DFT results

At the hybrid DFT (HSE06) level, C14H12Cl2CuN4S2 [P21] shows a magnitude of the largest Cu magnetic moment within atomic spheres of 0.66 μ_B.

At the hybrid DFT (HSE06) level, F5SVZn [P-1] shows a magnitude of the largest V magnetic moment within atomic spheres of 1.51 μ_B and a magnitude of the largest S magnetic moment within atomic spheres of 0.23 μ_B.

At the hybrid DFT (HSE06) level, Mg5Al7O16 [P2/m] shows a magnitude of the largest O magnetic moment within atomic spheres of 0.14 μ_B.

At the hybrid DFT (HSE06) level, CuZnS2 [P-4m2] shows a magnitude of the largest Cu magnetic moment within atomic spheres of 0.34 μ_B and a magnitude of the largest S magnetic moment within atomic spheres of 0.18 μ_B.

According to hybrid DFT (HSE06), F6NiOs [R-3] has a magnitude of the largest Ni magnetic moment within atomic spheres of 1.75 μ_B and a magnitude of the largest Os magnetic moment within atomic spheres of 1.05 μ_B.

At the hybrid DFT (HSE06) level, Se4SnY6 [Cmcm] shows a magnitude of the largest Y magnetic moment within atomic spheres of 0.10 μ_B.

At the hybrid DFT (HSE06) level, CdCl6MnNa2 [R3] shows a magnitude of the largest Mn magnetic moment within atomic spheres of 4.50 μ_B.

According to hybrid DFT (HSE06), B3CaCrO7 [Cmme] has a magnitude of the largest Cr magnetic moment within atomic spheres of 2.43 μ_B.

At the hybrid DFT (HSE06) level, CrLi3Mn2O6 [C2/m] shows a magnitude of the largest Mn magnetic moment within atomic spheres of 3.28 μ_B and a magnitude of the largest Cr magnetic moment within atomic spheres of 2.42 μ_B.

According to hybrid DFT (HSE06), Ag2F5Mn [C2/c] has a magnitude of the largest Mn magnetic moment within atomic spheres of 3.29 μ_B.

According to hybrid DFT (HSE06), KO9PtS2 [P-1] has a magnitude of the largest O magnetic moment within atomic spheres of 0.51 μ_B.

According to hybrid DFT (HSE06), ordered Cu3I0.5Br0.5O4 [Fm-3m] has a magnitude of the largest Cu magnetic moment within atomic spheres of 0.72 μ_B.